Calculated properties

Cd2SSe (P3m1) by DFT-PBE → lowest optical phonon at the zone centre (negative if imaginary) 35.70 cm⁻¹